Computed values

- Nb$_2$TiC$_3$ [Immm]: PET-MAD-S 1.6 (machine-learned potential) (remark: without LO-TO splitting) highest zone-center phonon 638 cm-1
- Hg$_7$Se$_6$Te [R3m]: MACE-MPA-0 (machine-learned potential) (remark: without LO-TO splitting) highest zone-center phonon 158 cm-1